Within PBEsol, the B(Ge)–Bi(Ge) complex in alpha-Ge (trigonal C_3v center with net charge 0, cell parameters taken from experiment) is found to have an average B–Ge bond length (3 bonds of the defect B, 64-site supercell, single k-point) of 2.123 Å.